Computed values

* aminated (001) surface of monoclinic HfO₂ with 3.8 bridging NH₂ and 3.8 bridging OH groups per nm², C atom (bonded to 3 F and C; one of 2 alike) of intact adsorbed hexafluoroacetylacetone (enol), surface concentration Γ = 0.95 nm⁻²: PBEsol ΔSCF on r2SCAN+rVV10 geometries (remark: its lab check passed, but had no case like this; the surface is metastable, as it has a lower form; at best metastable, as a reacted form is lower; a bond of the surface opens) BE(C 1s) relative to E_vac of the surface prior to adsorption (single-line experimental calibration) 296.19 eV
* α-cristobalite SiO2(101) with 2.4 OSiMe3 and 2.4 OH per nm², C atom (bonded to 3 H and Al) of intact adsorbed AlMeCl2, coverage 0.61 per nm²: HSE06 ΔSCF on r2SCAN+rVV10 geometries (remark: its lab check passed, but had no case like this; one of several forms of this termination) BE(C 1s) relative to E_vac of the surface prior to adsorption (single-line experimental calibration) 288.36 eV
* hydroxylated monoclinic ZrO2(-111), with 4.5 bridging OH per nm², C atom (bonded to H and 2 C, and to Zr of the surface) of intact adsorbed MgCp2, coverage 0.75 per nm²: HSE06 ΔSCF on r2SCAN+rVV10 geometries (remark: its lab check passed, but had no case like this; partly dissociated, with a bond stretched by over 18%; a bond of the surface opens) BE(C 1s) relative to E_vac of the surface prior to adsorption (single-line experimental calibration) 288.04 eV